| Compound | Case | Theory | Remark | Smallest Ru-Ru separation within the cluster [Å] | Shortest bond length to surface O [Å] | Q_Bader of the cluster [e] | Hirshfeld-partitioned net spin moment on the supported cluster [μB] | Adhesion energy relative to the free cluster frozen in its supported geometry (positive = bound) [eV] |
|---|---|---|---|---|---|---|---|---|
| a 6-atom Ru cluster on bare monoclinic WO3(001) | lowest flat-lying form | r²SCAN+rVV10 | may include a change of the surface itself; the flat form isn't level | 2.31 | 1.89 | 2.20 | 1.5 | 7.17 |